Within PBEsol, the (110) surface of Heusler TiAlRu2 (Fm-3m) (8.5 Å film) is found to have a surface energy γ of 2.58 J m-2. A two-dimensional structure of Si₃H was studied in r2SCAN, where its ionization potential (IP) equals 4.96 eV. Within PBEsol, ordered Ta₀.₅Nb₀.₅ (#65) is found to have a DOS within ~0.2 eV of E_F of 1.371 states/eV per atom and an average v_F of 5.404 10⁵ m/s. ordered PbTe₀.₂₅S₀.₇₅ (#221) was studied in revTPSS, where its volume equals 28.5 Å3/atom.